hybrid DFT (HSE06) gives CdTe (cadmium telluride) an isotropic on-site force constant of Cd of 4.5 eV/Å².